Calculated properties

PdAuAg (I4mm) was studied in EAM (force field), where its bulk modulus equals 148 GPa.